Calculated properties

Al₃Cu₆Mo₂Ta in Cmmm / MACE-MPA-0 (machine-learned potential) / bulk elastic modulus: 169 GPa
AlAgSeS in P3m1 / rMS-RPBEl / electron effective mass: 0.16 m_e
aluminium(II) oxide in Immm / r2SCAN / crystal density: 2.854 g cm⁻³ / ⟨d_NN⟩: 1.887 angstrom / lattice parameter along the a axis: 3.257 angstrom / b-axis lattice constant: 3.704 angstrom / c lattice constant: 8.292 angstrom / avg. NN distance at the Al site (4 neighbors): 1.917 angstrom
Hf2TiSiO8 in I-4m2, at 3 GPa / HSE06 / calculated smallest direct gap: 5.577 eV
InAg₅ in P6̄2m / PBEsol / E_f: -0.05 eV/atom
GaNiO₃ in P6₃/mmc, (112̄0)-plane biaxial strain: +0.5% / HSE06 (remark: doubtful) / calculated electronic band gap: 1.71 eV
germanium dihydride in P4₃2₁2 / HSE06 / calculated electronic band gap: 1.69 eV
GaInAg₂GeO₆ in C2 / vdW-DF3-opt1 / electron effective mass: 0.39 m_e
TiGe2O6 in P-31m / PBEsol / electron effective mass: 1.25 m_e
Sn₈PtZn₃ in Pm3̄m / MACE-MPA-0 (machine-learned potential) / E_f: -0.06 eV/atom
Cu₂ScMg in Fm3̄m / PBEsol / DOS within ~0.2 eV of E_F: 0.665 states/eV per atom / average electron speed at the Fermi level: 5.042 10⁵ m/s / G_Hill: 41.04 GPa / E_VRH: 106.7 GPa / C11: 122.8 GPa / C12: 71.98 GPa
CuIrRuNb in Pmmm / HSEsol / calculated electronic band gap: 0.00 eV
Sn₄S₇O in P1 / HISS / V/N: 27.5 A^3/atom
InCd₂AgS₄ in I4̄2m, (001)-plane biaxial strain: -1.5% / HSE06 / softest optical mode frequency at q = 0 (negative if unstable): 46.56 cm-1
Sr6Ag3Al2Sn in C2 / r2SCAN+D3(BJ)-ATM / calculated electronic band gap: 0.00 eV
Cd₃CaO₄ in Cmmm / v2-sregTM / calculated electronic band gap: 0.44 eV